First-principles data

Within r²SCAN+rVV10, Sr9Sb3N2 (P-3m1) is found to have an optical reflectivity R at 450 nm of 32 %, an optical reflectivity R at 550 nm of 23 %, an optical reflectivity R at 633 nm of 16 % and an optical reflectivity R at 650 nm of 15 %.
InPt₄B (C2/c) was studied in DFT-r2SCAN, where its optical reflectivity R at 450 nm equals 45 %, its optical reflectivity R at 550 nm equals 50 %, its optical reflectivity R at 633 nm equals 55 % and its optical reflectivity R at 650 nm equals 56 %.